- isomerization of adsorbed cyclo[BBB] to adsorbed open-chain BBB on the (110) surface of molybdenum: r²SCAN+rVV10//rev-vdW-DF2 (remark: the same calculation in rev-vdW-DF2 missed its lab check) forward barrier E_a,fwd, referenced to the adsorbed reactant 0.11 eV